crystal & symmetry & theory & formation energy [eV atom⁻¹] \\
\hline
H$_2$SiCO & P-62m, #189 & r2SCAN+rVV10 & -1.06 \\
N$_4$Nb$_2$Ti & P6$_3$/mmc, #194 & r²SCAN & -1.23 \\
Na2CaAl2SiO4(PO4)2 & Ibca & r²SCAN & -2.88 \\
Zr8C3N2 & C2/m & r²SCAN & -1.14 \\